Formula	Symmetry	System	Method	Remark	Result	expt.
Ge3N4	I-43d	neutral Ge vacancy, 28 atoms per supercell	RPBE	-	total spin moment ms of the cell 4 μB; max. atomic spin moment ms 0.712 μB	-
chalcopyrite MgSnAs2	-	neutral native As interstitial, 32-atom simulation cell, with respect to the elemental phases	PET-OMat-S (machine-learned potential)	-	defect formation enthalpy ΔHf 1.74 eV	-
ZrSiS(100) surface	P4/nmm	d_slab = 7.0 Å	PET-MAD-S 1.6 (machine-learned potential)	-	surface energy 1.67 J m⁻²	-
YPtZn(110) surface	I4mm	d_slab = 12.4 Å	DFT-PBEsol	-	mean density of states in a window of roughly ±0.2 eV centred on EF 0.456 states/eV per atom	-
Sn2Ge3Se2Te3(010) surface	Cm	d_slab = 8.3 Å	SevenNet-0 (machine-learned potential)	-	surface energy 0.17 J m⁻²	-
sinoite (Si2N2O)	-	(110) face, d_slab = 14.1 Å	DFT (r2SCAN)	-	theoretical direct band gap 4.513 eV	-
pyrite-type IrO2(110) surface	-	d_slab = 3.4 Å	DFT (r2SCAN)	-	ionization energy 5.06 eV	-
Li3N	P6/mmm	substitutional Pt on the Li site (2-fold site), 1-in-24 doping, with +1% equibiaxial strain parallel to (0001)	DFT-PBEsol	-	total spin moment ms of the cell 1 μB; max. atomic spin moment ms 0.383 μB	-
Ti6InAlC2	P4/mmm	neutral Ti vacancy (site 2 of 3), 30-atom simulation cell, with respect to the elemental phases	DFT-PBEsol	-	defect formation enthalpy ΔHf 3.20 eV	-
Al5GaN6(10-10) surface	P31m	d_slab = 4.7 Å	SevenNet-l3i5 (machine-learned potential)	-	surface energy 2.30 J m⁻²	-
Ta2Nb4AsP5	Cm	neutral antisite As on the P sublattice (site 2 of 5), 36-atom simulation cell, with respect to the elemental phases	DFT (r2SCAN)	-	defect formation enthalpy ΔHf 0.74 eV	-
FeCoB	Fmmm	(110) surface, 5.3 Å film	DFT-PBEsol	-	work function 4.55 eV	-
HfSe2	-	substitutional P on the Se site in a sheet, -0.8% in-plane biaxial strain, 12.5% P doping	DFT-PBEsol	-	thickness d from the bottommost to the topmost atom 3.216 Å; mean distance between the dopant and its 3 nearest neighbours 2.540 Å; areal strain based on area per atom 0.000 %	-
Sn2Pt2S7Se	Cm	free-standing 2D crystal, 2L	r2SCAN+D3(BJ)	-	mh* (harmonic average over directions) 1.208 m0	-
HfSiC2	R3m	substitutional B on the Si site, site fraction 1/7	revTPSS	doubtful: it includes the strain energy of another functional's geometry	substitution energy E_sub 3.53 eV	-
Fe2Ni3(100) surface	C2/m	d_slab = 7.2 Å	DFT-PBEsol	-	magnetization M 1.51 μ_B/atom	-
GeSi5N8	Pm	neutral N vacancy (site 2 of 8), 28-atom simulation cell, with respect to the elemental phases	DFT-PBEsol	-	defect formation enthalpy ΔHf 5.38 eV	-
β-Si3N4	P63/m	substitutional C on the N site (site 2 of 2), site fraction 1/16	rSCAN	-	theoretical maximum bandgap in the neighbourhood of the Fermi energy 2.490 eV; theoretical energy separation between the highest filled and lowest empty states 1.220 eV	undoped Si3N4 (amorphous): band gap 5.0 eV (stoichiometric)
Zn2CdHgS4	P-42m	-	DFT-PBEsol	-	speed of sound (longitudinal, polycrystalline) 4.222 km s⁻¹; speed of sound (shear waves, polycrystal) 1.960 km s⁻¹; ΘD (elastic) 233.7 K	-
Al5GaSe6	-	free-standing 2D crystal	HSE03	doubtful	ionization energy 6.16 eV	-
InGa2PAs2(11-20) surface	P3m1	d_slab = 6.1 Å	DFT (r2SCAN)	doubtful: it includes the strain energy of another functional's geometry	surface energy 0.69 J m⁻²	-
In4Te3	R-3m	Sb substituting for In (next to 6 Te), 1 in 16	DFT (r2SCAN)	-	substitution energy E_sub 0.70 eV	-
Ge2SeTe	Cm	(010) surface, 12.1 Å film	PET-OMat-S (machine-learned potential)	-	surface energy 0.25 J m⁻²	-
K2Ga3	I4/mmm	neutral Ga vacancy (4-fold site), K-rich environment, 30 atoms per supercell	PET-OMAD-S (machine-learned potential)	-	defect formation enthalpy ΔHf 0.68 eV	-